* zircon-type HfSiO4, pair made of a Si-on-Hf antisite defect and substitutional N on the O site, charge +3: r2SCAN (remark: such values missed their lab check; the frozen core may make Si's shifts 10 to 20% too large) initial-state ΔBE(Si 2p) vs. defect-free crystal (single atom at r = 1.4 Å from defect center) 2.77 eV, initial-state ΔBE(Si 2p) vs. defect-free crystal (single atom at r = 3.1 Å from defect center) 1.52 eV, initial-state ΔBE(Si 2p) vs. defect-free crystal (single atom at r = 3.8 Å from defect center) 1.16 eV
* SiC [No. 186], (10-14) face, 4H polytype, 16.5 Å slab, relaxed in the 1×1 cell, cut between atomic planes 0.16 Å apart, with Si outermost on one side and C on the other, on the side cut with C outermost, for the Si atom 0.67 Å below the outermost atom: r2SCAN (remark: may depend on the slab's thickness) outward displacement from the ideal bulk position -0.04 Å, lateral atomic relaxation from the bulk-truncated position 0.24 Å, partial charge from Bader analysis 2.72 e, closest Si-C contact 1.854 Å, magnetic moment on the atom 0.00 Bohr magnetons
* BPSG with an atomic ratio B:P:Si = 3:2:14 (modeled as Si28B6P4O75), reaction B-O + CH3OH → B-OCH3 + H-O of one molecule with one B-O bond, at one 1.35 Å bond picked for a low product, with the attacked B bonded to 3 O, and the leaving O to 1 B and 1 Si at an angle of 155° to the bond: r2SCAN+rVV10 (remark: barely checked against measurements; the glass is a bond-switching model; probably about 0.2 eV too low, to judge by coupled cluster on molecules; a higher saddle may lie on the way) TS energy (relative to the isolated molecule and bare glass) 0.78 eV, activation energy relative to the molecule's lowest-energy state next to the bond 1.53 eV
* InGaZnO4 [P2/m], Sn on Ga's site next to W on In's site, with its cations ordered, on the In site with 6 O neighbours at a mean 2.19 Å, net spin 1 μB at charge +3 and 2 μB at charge +2: DD-r2SCAN (remark: the same atoms are lower as another defect; the pair isn't bound at some charges) (2+/3+) charge transition level above the VBM 2.73 eV, (2+/3+) charge transition level below the CBM 1.35 eV
* polar orthorhombic HfO2 [No. 29], pair made of the O vacancy and substitutional F on the O site, charge 0, spin 1/2, on the O site with 3 Hf at a mean 2.10 Å and the O site with 4 Hf at a mean 2.18 Å, about C1 symmetry, nucleus: Hf with 6 O at 2.03 to 2.23 Å, 3.35 Å from the atom with the most spin: r2SCAN on HSE06 geometries (remark: the electron may be partly the host's own) integrated spin magnetization in the atom's Voronoi volume 0.136 electrons
* ordered ZnSe0.25S0.75 [No. 215], interstitial B, an ordered alloy: r2SCAN with HSE06 band edges (remark: a lower state may be missing; a further charge may be stable) highest stable charge state 3 e, lowest stable charge state -1 e
* InAs(110) (clean surface), surface In atom (bonded to 3 As, and to C of the adsorbate; 0.1 Å below the adsorbate-free surface's top heavy atom) beside the adsorbed product of the step ZnEt2 → ZnEt* + Et*, coverage 0.64 per nm²: HSE06 ΔSCF on r2SCAN+rVV10 geometries (remark: its lab check passed, but had no case like this; its calibration, in a metal, may not carry over; the product may have lower forms) In 3d5/2 binding energy (referenced to the vacuum level of the adsorbate-free surface, calibrated to one measured line) 448.72 eV
* the reaction CH3OH* → CH3O* + H* on Ru(10-15) precovered with 1.8 (Cp) per nm², 1.69 nm² cell: RPBE//rev-vdW-DF2 barrier height from the adsorbed reactant to the transition state 0.56 eV, Ea of the reverse step, with the products adsorbed apart as the reference 1.40 eV